compound	space group	system	theory	remark	result
HgZnSe$_{2}$	P$\bar{3}$m1	-	PBEsol+D3(BJ)	-	formation energy from the elements -0.22 eV per atom
TaNb$_{3}$W$_{4}$Mo$_{4}$	Cm	-3% uniaxial strain along [100]	PBE	-	distance from Ta to its farthest first-shell neighbor 2.847 Å; mean ε$_{trans}$ 0.999 %
Mg$_{2}$GeSiO$_{6}$	R3	+1% biaxial strain in the (0001) plane	PBEsol	-	directionally averaged hole effective mass (harmonic mean) 2.334 m0; strain energy E$_{s}$ 2.770 meV atom⁻¹; avg. in-plane stress (+ = tension) 4.886 GPa
BaCaTi$_{2}$O$_{6}$	P4/mmm	-	PBE	-	computed VBM–CBM gap 1.80 eV
RuPtMn$_{2}$	F$\bar{4}$3m	-	PBEsol	not the ground state; doubtful	magnetic moment 1.13 μB/atom
In$_{6}$P$_{3}$As$_{2}$Sb	P1	-	r2SCAN	-	formation energy from the elements -0.33 eV per atom
KSrNb$_{2}$O$_{6}$	P4/mmm	-	r2SCAN	-	electronic density of states near the Fermi level (within about 0.2 eV) 0.179 states/eV per atom
pyrargyrite (silver orthothioantimonite)	-	-2.4% biaxial strain in the (0001) plane	PW91	-	directionally averaged hole effective mass (harmonic mean) 0.450 m0
Li4SrTe2Br2	P4/mmm	-	PBE	-	conduction-band effective mass 0.31 m0
Tl$_{2}$Mn$_{3}$BiO$_{8}$	R$\bar{3}$m	-	PBE+U	-	largest single-site spin moment (m$_{max}$) 4.420 Bohr magnetons
CeNO$_{4}$	Cmcm	-1.5% uniaxial strain along [100]	PBE	-	distance from N to its farthest first-shell neighbor 1.298 Å; mean ε$_{trans}$ 0.341 %
Hf$_{3}$W$_{3}$Si$_{2}$C$_{4}$	P3m1	-	SevenNet-l3i5 (machine-learned potential)	-	shear modulus (VRH average) 74.33 GPa; Young's modulus (Voigt–Reuss–Hill average) 200.1 GPa; second-order elastic constant C$_{11}$ 296.8 GPa; second-order elastic constant C$_{12}$ 180.6 GPa; second-order elastic constant C$_{13}$ 179.7 GPa; second-order elastic constant C$_{33}$ 276.1 GPa
TaVO$_{5}$	P2$_{1}$/m	+3.6% shear strain between [100] and [010]	PET-OMAD-S+D3(BJ) (machine-learned potential)	doubtful: the cells may differ in a second way, such as a distortion that only some of them made, so their differences needn't come from the stated change	strain energy E$_{s}$ 2.840 meV atom⁻¹; shear stress σ$_{s}$ 2.275 GPa
Cd4SSe3	P2/m	at 6 GPa	optB88-vdW	doubtful	electronic density of states near the Fermi level (within about 0.2 eV) 0.134 states/eV per atom
Sc$_{4}$InAl$_{3}$N$_{8}$	C2/m	-0.5% uniaxial strain along [100]	PET-OMat-S (machine-learned potential)	-	volume per atom 10.6 A^3/atom
TiWSi	P-62m	-	SevenNet-0 (machine-learned potential)	-	volume per atom 15.3 A^3/atom